Simulation summary

Ca$_4$ZnCu$_5$Sn$_2$ (Amm2) by r2SCAN+D3(BJ) (remark: doubtful: it includes the strain energy of another functional's geometry) → energy of formation -0.3 eV per atom